First-principles data

Compound	Case	Method	Remark	Energy to desorb the etch product [eV]
ZnF₂ surface with (110) orientation	reaction Zn(C2H5)2* → Zn vacancy + Zn(C2H5)2(g) at a top Zn atom (originally bonded to 5 F), 1.65 nm² cell	RPBE//r²SCAN+rVV10	not checked against measurements; a state may be metastable	-0.64
HfF₄ surface with (100) orientation	reaction Hf(acac)3* + F* → Hf vacancy + HfF(acac)3(g) at a top Hf atom (originally bonded to 6 F), 1.52 nm² cell	ωB97M-V//r²SCAN+rVV10	not checked against measurements; a state may be metastable	4.45
glassy AlOF	reaction Al(CH3)* + 2 F* → Al vacancy + AlF2(CH3)(g) at a top Al atom (originally bonded to 4 F and 2 O), in a rebuilt form of the surface, 1.39 nm² cell	r²SCAN+rVV10	not checked against measurements; one site of one small amorphous model	5.16
MgF₂ surface with (110) orientation	reaction MgBr2* → Mg vacancy + MgBr2(g) at a top Mg atom (originally bonded to 5 F), 1.58 nm² cell	r²SCAN+rVV10	not checked against measurements; a state may be metastable	4.32
fivefold-coordinated site on the α-AlF₃ (011̄2) surface	reaction Al(CH3)* + 2 F* → Al vacancy + AlF2(CH3)(g) at a top Al atom (originally bonded to 5 F), 1.92 nm² cell	r²SCAN+rVV10	not checked against measurements; a state may be metastable	4.56
β-Ga₂O₃ (010), clean surface	reaction Ga(acnac)3* + 3 H* (on O) → Ga vacancy holding 3 H + Ga(acnac)3(g) (acnac = 4-iminopent-2-en-2-olate) at a top Ga atom (originally bonded to 3 O), 1.37 nm² cell	RPBE//r²SCAN+rVV10	not checked against measurements; a state may be metastable; crowded by its periodic images; the surface is metastable, as it has a lower form	-0.28
Ni(111) with an adatom	reaction Ni(hfac)2* → Ni(hfac)2(g) at the added Ni atom (originally bonded to 3 Ni), 1.30 nm² cell	r²SCAN+rVV10	not checked against measurements; a structure isn't fully relaxed; another spin state is close in energy; crowded by its periodic images	4.05
amorphous HfO2 with 6.7 F per nm²	reaction Hf(CH3)* + 3 F* → Hf vacancy + HfF3(CH3)(g) at a top Hf atom (originally bonded to 5 F and 1 O), 1.19 nm² cell	RPBE//r²SCAN+rVV10	not checked against measurements; one patch of a glass that a learned potential made; the surface is metastable, as it has a lower form	1.38
MnCl₂ surface with (101̄4) orientation	reaction Mn(CH3)2* → Mn vacancy + Mn(CH3)2(g) at a top Mn atom (originally bonded to 5 Cl), 1.58 nm² cell	RPBE//r²SCAN+rVV10	not checked against measurements; a state may be metastable	0.22
fluorinated alpha-Al₂O₃(0001), 10.2 F/nm²	reaction AlH* + 2 F* → Al vacancy + AlHF2(g) at a top Al atom (originally bonded to 3 F and 3 O), in a rebuilt form of the surface, 1.37 nm² cell	r²SCAN+rVV10	not checked against measurements; a state may be metastable; the starting site has a lower form; the surface has many rebuilt forms, and lower ones may exist	4.47
fluorinated wurtzite ZnO(10-10), with 11.9 F per nm²	reaction Zn(TMEDA)* + 2 F* → Zn vacancy + ZnF2(TMEDA)(g) (TMEDA = tetramethylethylenediamine) at a top Zn atom (originally bonded to 4 F and 1 O), 1.34 nm² cell	r²SCAN+rVV10	not checked against measurements; a state may be metastable; the surface is metastable, as it has a lower form	3.03
NiCl2(10-14)	reaction Ni(Me2amd)2* → Ni vacancy + Ni(Me2amd)2(g) (Me2amd = N,N'-dimethylacetamidinate) at a top Ni atom (originally bonded to 5 Cl), 1.44 nm² cell	RPBE//r²SCAN+rVV10	not checked against measurements; its electronic state is in doubt	0.05